Calculated properties

1. ScTiP2 (R-3m), 15 GPa: DFT (PBEsol) density of states N(E) averaged over approximately EF ± 0.2 eV 0.441 states/eV per atom, mean magnitude of the group velocity on the Fermi surface 4.941 10⁵ m/s
2. SrHg3Ga (I4mm), [100] axis strained uniaxially by +0.75%: r2SCAN+SOC density of states N(E) averaged over approximately EF ± 0.2 eV 0.413 states/eV per atom
3. AlSc3Ru2 (P4/mmm): DFT (r2SCAN) density of states N(E) averaged over approximately EF ± 0.2 eV 0.468 states/eV per atom, Drude plasma energy ħω_p averaged over directions 5.026 eV, in-plane Drude plasma frequency 5.506 eV, unscreened plasma frequency along c 3.893 eV, direction-averaged ρλ 12.16 10⁻¹⁶ Ω m², basal-plane ρλ 10.24 10⁻¹⁶ Ω m²
4. CrCu3 (Pm-3m): SCAN (remark: not the ground state) density of states N(E) averaged over approximately EF ± 0.2 eV 0.411 states/eV per atom, mean magnitude of the group velocity on the Fermi surface 5.404 10⁵ m/s, spin polarisation near the Fermi level -16.79 %, highest spin moment of any atom 3.744 Bohr magnetons
5. Mo3In (Cmmm), on the lattice of Nb3In: MS-PBEl density of states N(E) averaged over approximately EF ± 0.2 eV 0.715 states/eV per atom, mean magnitude of the group velocity on the Fermi surface 4.606 10⁵ m/s
6. WRu2Li (Fm-3m), at the lattice parameters of WRu2Zn: r2SCAN-L density of states N(E) averaged over approximately EF ± 0.2 eV 0.767 states/eV per atom, mean magnitude of the group velocity on the Fermi surface 3.895 10⁵ m/s
7. H-phase Ti2AlN, (0001)-plane biaxial strain: -1%: MS-B86bl density of states N(E) averaged over approximately EF ± 0.2 eV 0.440 states/eV per atom, energy relative to the unstrained structure 2.934 meV/atom, half-trace of the in-plane stress tensor (compression negative) -3.479 GPa
8. Hf3CuZn2 (P4/mmm): AM05 density of states N(E) averaged over approximately EF ± 0.2 eV 0.862 states/eV per atom
9. FeCr2SnO6 (R3): PBEsol+SOC density of states N(E) averaged over approximately EF ± 0.2 eV 0.510 states/eV per atom, highest spin moment of any atom 3.525 Bohr magnetons, maximum absolute local orbital moment 0.108 Bohr magnetons
10. Ti2GeN (R-3m): rVV10 density of states N(E) averaged over approximately EF ± 0.2 eV 0.695 states/eV per atom, mean magnitude of the group velocity on the Fermi surface 3.726 10⁵ m/s
11. B2 TiCu (Pm-3m): optB86b-vdW (remark: doubtful: a missing or small moment may come from starting with too little spin, or none) density of states N(E) averaged over approximately EF ± 0.2 eV 1.877 states/eV per atom, mean magnitude of the group velocity on the Fermi surface 1.971 10⁵ m/s
12. Ta4GeSiN2 (P-6m2), at the lattice parameters of V4GeSiN2: SCAN density of states N(E) averaged over approximately EF ± 0.2 eV 0.489 states/eV per atom
13. Ta2RuCu (Cmmm): DFT (r2SCAN) density of states N(E) averaged over approximately EF ± 0.2 eV 0.636 states/eV per atom, mean magnitude of the group velocity on the Fermi surface 5.047 10⁵ m/s, Drude plasma energy ħω_p averaged over directions 5.760 eV, direction-averaged ρλ 8.739 10⁻¹⁶ Ω m²
14. HfSb2 (P4/nmm), applied [110]–[001] shear of +6.75%: DFT (PBEsol) density of states N(E) averaged over approximately EF ± 0.2 eV 0.329 states/eV per atom, energy relative to the unstrained structure 9.779 meV/atom, shear stress τ 2.161 GPa
15. Nb4Pd (C2/m): DFT (r2SCAN) density of states N(E) averaged over approximately EF ± 0.2 eV 0.858 states/eV per atom
16. Co2PtNi (I4/mmm), -1% biaxial strain in the (100) plane: DFT (r2SCAN) density of states N(E) averaged over approximately EF ± 0.2 eV 0.730 states/eV per atom, mean magnitude of the group velocity on the Fermi surface 4.280 10⁵ m/s, spin polarisation near the Fermi level -62.43 %, highest spin moment of any atom 2.066 Bohr magnetons, energy relative to the unstrained structure 1.655 meV/atom, half-trace of the in-plane stress tensor (compression negative) -2.066 GPa
17. In2Al2N3As (Pm), (001)-plane biaxial strain: -2%: DFT (r2SCAN) density of states N(E) averaged over approximately EF ± 0.2 eV 0.111 states/eV per atom, energy relative to the unstrained structure 9.062 meV/atom, half-trace of the in-plane stress tensor (compression negative) -4.830 GPa
18. 1T-PtTe2, [11-20] axis strained uniaxially by +1%: hybrid DFT (HSE06) density of states N(E) averaged over approximately EF ± 0.2 eV 0.313 states/eV per atom, mean magnitude of the group velocity on the Fermi surface 5.400 10⁵ m/s, energy relative to the unstrained structure 0.957 meV/atom, uniaxial stress (tension positive) 1.212 GPa
19. Zr3MoSi2Ge2 (Pmm2): hybrid DFT (HSE06) density of states N(E) averaged over approximately EF ± 0.2 eV 0.391 states/eV per atom
20. Ba2Rh2Zn (R-3m): rMS-RPBEl (remark: doubtful) density of states N(E) averaged over approximately EF ± 0.2 eV 0.603 states/eV per atom
21. Cd4SeTe3 (R-3m): TASK density of states N(E) averaged over approximately EF ± 0.2 eV 0.211 states/eV per atom
22. Au2CuSn (P4/mmm): r2SCAN+SOC density of states N(E) averaged over approximately EF ± 0.2 eV 0.297 states/eV per atom, mean magnitude of the group velocity on the Fermi surface 10.63 10⁵ m/s
23. FeBi2 (I4/mcm): DFT (r2SCAN) density of states N(E) averaged over approximately EF ± 0.2 eV 0.677 states/eV per atom, spin polarisation near the Fermi level -49.28 %, Hill-averaged shear modulus GH 22.88 GPa, E_VRH 61.60 GPa, C11 102.1 GPa, C12 43.29 GPa
24. Lu2AsBi (R-3m): PBEsol+D3 density of states N(E) averaged over approximately EF ± 0.2 eV 0.180 states/eV per atom, mean magnitude of the group velocity on the Fermi surface 6.958 10⁵ m/s